DFT results

formula, symmetry, method, bulk elastic modulus [GPa]
Bi2Sc2S3Te3, "Cm, #8", optB88-vdW, 34